DFT results

tetragonal intermetallic Ca₄AuBi₃ [P4/mmm, #123] by DFT-HSE06 => average DOS within approximately ±0.4 eV of the Fermi level 0.215 states/eV per atom
monoclinic ZrSeTe [Cm, #8], antimony replacing tellurium (site 1 of 4), 1 in 12 by rVV10 => average DOS within approximately ±0.4 eV of the Fermi level 0.286 states/eV per atom